| Compound | Space group | Functional | Remark | Formation energy [eV per atom] |
|---|---|---|---|---|
| trigonal B3AlAsSb3 | P3m1 | DFT (PBEsol) | - | 0.37 |
| tetragonal NiIr2CoSi2 | I-4 | DFT (r2SCAN) | - | -0.39 |
| CuGeNS | P63mc | hybrid DFT (HSE06) | doubtful: it includes the strain energy of another functional's geometry | 0.75 |
| monoclinic BeBaSiO4 | Cm | hybrid DFT (HSE06) | - | -3.10 |